1. cation-codoped polar orthorhombic HfO2 containing Al (6.25% of cation sites) and W (3.12% of cation sites), zero stress, single Hf29Al2WO64 SQS, single domain, axis 1 ∥ long axis, axis 3 ∥ P (fluorite reference): LDA (remark: not checked against measurements) piezoelectric constant e33 -1.66 C/m², piezoelectric constant e31 -1.92 C/m², piezoelectric constant e32 -1.59 C/m², piezoelectric constant e15 -0.31 C/m², piezoelectric constant e24 0.75 C/m²
2. amorphous gallium-zinc oxide (2:1 Ga:Zn), H atom (of a hydroxyl; nearest O at 0.968 and 1.91 Å; its O has Ga at 1.89 Å (which has 5 O), Zn at 1.95 Å (4 O)) at interstitial H (charge +1; as a hydroxyl; nearest metals Zn at 2.4 Å, Ga at 2.4 Å, Ga at 2.6 Å, Zn at 2.6 Å and Ga at 2.8 Å): r2SCAN (remark: such values missed their lab check, which had only other elements; a learned potential made the glass; includes a lasting rearrangement of the glass) quadrupole coupling C_Q of ²H 0.281 MHz, field-gradient asymmetry η 0.05
3. amorphous In-Ga-Zn-O (In:Ga:Zn = 2:3:1), O atom (bonded to 1 In and 2 Ga at 1.85 to 2.20 Å), pristine structure from quench run 4: r2SCAN (remark: such values missed their lab check; a learned potential made the glass) quadrupole coupling C_Q of ¹⁷O -4.81 MHz, field-gradient asymmetry η 0.67
4. MoBr4(ads) → MoBr3(ads) + Br(ads) on Si-terminated Mo3Si(110) at an Br precoverage of 7.4 nm⁻², periodic surface cell of 1.35 square nanometres: RPBE//rev-vdW-DF2 (remark: the reactant is unbound in this method, so this means little) activation barrier from the adsorbed reactant 4.69 eV
5. hydroxylated (0001) slab of wurtzite ZnO (bridging OH: 5.6 nm⁻²), S atom (bonded to 2 H, and to Zn of the surface) of intact adsorbed H2S, θ = 0.92 nm⁻²: r2SCAN ΔSCF on r2SCAN+rVV10 geometries (remark: its lab check passed, but had no case like this; the slab has an unscreened polarization field; the slab's own field lowers the top's lines by roughly 0.2 eV against the substrate's; at best metastable, as a reacted form is lower; a bond of the surface opens) core-level S 2p3/2 binding energy (from the vacuum level of the adsorbate-free surface, calibrated to one measured line) 167.86 eV
6. an adlayer of BH on Rh(100), 1.16 nm² cell: RPBE//rev-vdW-DF2 mean formation energy per adsorbate (16.3 per nm², against BH3(g) and H2(g)) -1.61 eV, mean formation energy per adsorbate (21.5 per nm², against BH3(g) and H2(g)) -1.32 eV, mean formation energy per adsorbate (23.2 per nm², against BH3(g) and H2(g)) -1.20 eV
7. non-crystalline CaMgSi2O6, one H2O molecule, most stable site in a single supercell, center 1.84 Å from the nearest unperturbed host atom, shortest guest–host distance d(H–O) = 1.55 Å, static: r2SCAN+rVV10 (remark: a learned potential made the glass; bonds of the glass change; for the intact gas, which may also react with the glass) harmonic wavenumber of the guest with the glass held still (7th highest mode) 450 cm-1, harmonic wavenumber of the guest with the glass held still (8th highest mode) 320 cm-1, harmonic wavenumber of the guest with the glass held still (9th highest mode) 280 cm-1
8. amorphous indium-gallium oxide (1:1 In:Ga), Ga atom (bonded to 5 O; 3.33 Å from the defect) at interstitial H (charge -1; as H on metal; nearest metals In at 1.8 Å, In at 2.2 Å, In at 2.5 Å, Ga at 3.0 Å and Ga at 3.2 Å): LAK on r2SCAN geometries (remark: such values missed their lab check; a learned potential made the glass; usually not the lowest form at this charge) quadrupole coupling C_Q of ⁷¹Ga 10.3 MHz